Task: estimate the DFT-r2SCAN result for a neutral selenium vacancy (site 3 of 4) in ordered Hf0.75Ti0.25SSe (#156) (48-atom cell, from the pure elements) (remark: doubtful: it includes the strain energy of another functional's geometry).
Answer: formation enthalpy 2.03 eV

Q: What does DFT-HSE06 give for nickel on the zinc site in ordered Mg0.5Zn0.5O (#156) (1 in 9) (remark: doubtful)?
A: The computed largest energy gap near the Fermi level is 2.152 eV.
In the lab, Mg0.5Zn0.5O (alloy) shows a band gap of 4.5 eV (film, metastable solid solution).

Task: estimate the DFT (LDA) result for C14 MgZn2(10-10) (8.9 Å film).
Answer: computed band gap Eg 0.00 eV
Experiment gives bulk MgZn2 (P63/mmc) a band gap of 0 eV (metallic, no gap).

Q: What does HSE06+D3(BJ) give for Bi3SbSTe5 (P1)?
A: The computed largest energy gap near the Fermi level is 0.487 eV and the computed E_gap (HOMO-LUMO) is 0.487 eV.

Task: estimate the DFT (LDA) result for an ultrathin sheet of r-BN (#160) (1 layer).
Answer: energy of cleavage 0.16 J/m^2

Q: What does r2SCAN+rVV10 give for bromine on the sulfur site (site 1 of 2) in SSeW (#12) (1 in 8) (remark: doubtful: it includes the strain energy of another functional's geometry)?
A: The substitutional energy is 2.05 eV.

Q: What does DFT-PBEsol give for corundum O3V2(0001) (4.7 Å film)?
A: The DOS within ~0.2 eV of EF is 0.733 states/eV per atom and the degree of spin polarisation around EF is 63.12 %.

Q: What does DFT-HSE06 give for a sheet of LuTlPI (remark: doubtful)?
A: The electron affinity (EA) is 3.10 eV.